We ran DFT-r2SCAN on a substitutional carbon impurity at the oxygen site in α-quartz SiO2 (space group P3221, trigonal) (charge +2, atom: Si with 3 O at 1.57 to 1.78 Å and 1 C at 1.93 Å, part of the defect) and found that its QTAIM atomic charge of Si in the ground state is 3.06 e and its change in Si Bader charge relative to the perfect crystal is -0.17 e.